1. α-cristobalite SiO₂(101) slab with 4.9 single Si–OH groups per square nanometer of surface, reaction O-B(OiPr)2* + H2O → O-B(OH)(OiPr)* + iPrOH (co-reactant's ligand exchange; following O-H* + B(OiPr)3 → O-B(OiPr)2* + iPrOH; the grafted B is bonded to one O of the surface), 1.63 nm² cell: r²SCAN+rVV10 energy of the slab's highest occupied state with respect to vacuum after reaction and desorption of any gaseous byproduct -7.53 eV, lowest unoccupied eigenvalue of the final-state slab (E_vac = 0, any gas-phase product removed) -1.60 eV, Δμ⊥ per cell after the step vs. the surface before it (positive outward, any gas product removed) -0.31 e Å
2. silicon (100) surface in the 2×1 reconstruction with one hydrogen atom at each end of every dimer, etch step Br2(g) → Br (held as an anion, near the surface but with no covalent bond to it) + Br (on a further Si and its neighbour Si), with the surface's Si-Si parted (the first reaction of Br2 near the Si-Si dimer bond of (*Si)2(*SiH)SiBr), 1.18 nm² cell: r²SCAN+rVV10 (remark: its k-points omit Γ, so the gap may be too wide) HOMO level of the slab before the etch step (E_vac = 0) -5.46 eV, slab conduction band minimum (CBM) including surface states, relative to vacuum, before reaction -3.78 eV
3. H-terminated Ge(111) (one H per surface Ge atom), etch step (*Ge)GeH2Cl → *GeCl + GeH2(g) (GeH2 leaving), 1.25 nm² cell: r²SCAN+rVV10 (remark: its k-points omit Γ, so the gap may be too wide) HOMO level of the slab before the etch step (E_vac = 0) -4.93 eV, slab conduction band minimum (CBM) including surface states, relative to vacuum, before reaction -3.44 eV, slab HOMO energy vs. vacuum after reaction, with any gas-phase product removed -4.99 eV, lowest unoccupied eigenvalue of the reacted slab, referenced to the vacuum level, with no gas-phase products present -3.50 eV
4. β-Si₃N₄(0001) surface with 6.0 NH₂/nm² and 6.0 NH/nm², reaction N-GaEt2* + NH3 + NH3 → N-GaEt(NH2)* + C2H6 + NH3 (co-reactant's ligand exchange; following N-H* + GaEt3 → N-GaEt2* + C2H6; the grafted Ga is bonded to one N and one NH2 of the surface), 1.50 nm² cell: r²SCAN+rVV10 E_HOMO (slab, vs. vacuum, before reaction) -4.59 eV, lowest unoccupied orbital energy of the unreacted slab on the vacuum scale -0.75 eV, out-of-plane dipole moment change per cell from the starting surface to the transition state (outward positive) 0.43 e Å
5. (001) surface of monoclinic ZrO₂, hydroxylated with 7.5 bridging OH per nm², reaction O-Zr(NMe2)3* + H2O → O-Zr(NMe2)2(OH)* + HNMe2 (co-reactant's ligand exchange; following O-H* + Zr(NMe2)4 → O-Zr(NMe2)3* + HNMe2; the grafted Zr is bonded to two O and one OH of the surface), 1.07 nm² cell: r²SCAN+rVV10 E_HOMO (slab, vs. vacuum, before reaction) -4.79 eV, lowest unoccupied orbital energy of the unreacted slab on the vacuum scale -2.24 eV, out-of-plane dipole moment change per cell from the starting surface to the transition state (outward positive) 0.23 e Å
6. 4H-SiC(0001) surface with each topmost Si atom terminated by one H atom, etch step (*C)3Si• + CH2F2(g) → (*C)3SiF + CH2F(g) (the dangling bond taking F from CH2F2), 0.98 nm² cell: r²SCAN+rVV10 (remark: on the hexagonally stacked one of this polytype's two terraces) HOMO level of the slab before the etch step (E_vac = 0) -5.37 eV, slab conduction band minimum (CBM) including surface states, relative to vacuum, before reaction -3.63 eV, change in surface-normal dipole per cell at the TS vs. the pre-reaction surface (outward positive) 0.32 e Å
7. pristine amorphous Al₂O₃, etch step *AlF2 + HF(g) → *AlF2-F + H (on 1 O), where F is shared with Al (HF splitting its H-F bond; once the site has reacted with 2 HF), at a site with one Al that starts bonded to F at 1.67, F at 1.75, O at 1.87, O at 1.89 and O at 1.94 Å, 1.11 nm² cell: r²SCAN+rVV10 (remark: one patch of a glass that a learned potential made) HOMO level of the slab before the etch step (E_vac = 0) -8.03 eV, slab conduction band minimum (CBM) including surface states, relative to vacuum, before reaction -3.64 eV